Crystal, Symmetry, Theory, Remark, Result, experiment
HfLiKTe3, "P21/m, No. 11", "r2SCAN, of the electrons alone", -, refractive index 2.685; birefringence 0.898, -
MnPaB2, "Pnma, No. 62", r2SCAN meta-GGA, -, volume 11.5 Å³ per atom, -
Rb3YF6, R-3, r2SCAN meta-GGA, -, density 3.60 g/cm³; cohesive energy 4.72 eV/atom, -
Nb2Sb3S4Cl, "P-6m2, No. 187", vdW-DF-cx, -, net magnetic moment 0.00 μB per atom, -
sodium trithiophosphate (Na3POS3), "Cmc21, No. 36", r2SCAN+rVV10, -, density 2.22 g/cm³; energy above competing phases -7 meV/atom; cohesive energy 3.79 eV/atom, -
Li2SO4·H2O, P21, r2SCAN meta-GGA, without LO-TO splitting, highest zone-center phonon frequency 3643 cm⁻¹, -
VKCl6, "C2/c, No. 15", HSE06 hybrid DFT, -, calculated least direct gap 1.77 eV, -
CaTe3, "Im-3m, No. 229", "r2SCAN+rVV10, from the optical spectrum", -, plasma energy of the free electrons 7.46 eV, -
NaAu3Se2, P-3m1, r2SCAN meta-GGA, -, volume 26.8 Å³ per atom, -
CsCl-type BeTi, -, isotropic Eliashberg theory in PBEsol, -, superconducting temperature by isotropic Eliashberg theory 0.0 K, -
TaTlOI4, "C2, No. 5", HSE06 hybrid DFT, -, calculated band gap 1.30 eV, -
diantimony trisulfide (Sb2S3), "R-3m, No. 166", r2SCAN+D4, -, density 4.60 g/cm³, "Sb2S3 (orthorhombic, Pnma): density = 4.64 g/cm³"